With r2SCAN+rVV10, we obtain for AgHg2GaTe4 (space group I-42m) an energy spacing of the two uppermost valence bands of 0.00 eV. With r²SCAN, we obtain for GaCo<sub>4</sub>Y (space group No. 191) a per-atom electron population of the occupied Y(4d) states of 2.3, an occupied Y 4d band center relative to the Fermi level of -2.66 eV, a per-atom electron population of the occupied Co(3d) states of 7.8, an occupied Co 3d band center relative to the Fermi level of -2.65 eV, a per-atom electron population of the occupied Ga(4s) states of 1.3 and an occupied Ga 4s band center relative to the Fermi level of -7.32 eV. With r2SCAN+rVV10, we obtain for Bi<sub>4</sub>In<sub>4</sub>Sr<sub>3</sub> (space group No. 71) a principal EFG component V<sub>zz</sub> at the In site of 5.50 ×10²¹ V/m², an EFG asymmetry (In) of 0.91, a magnitude of C<sub>Q</sub>(In) of 103 MHz and a highest pure quadrupole resonance frequency of indium of 15.9 MHz. With r²SCAN, we obtain for ZnRhHf<sub>2</sub> (space group No. 123) a CIE 1976 lightness of 79, a CIELAB a* of -2, a CIELAB yellow-blue coordinate b* of 5 and a CIELAB chroma C* of 6.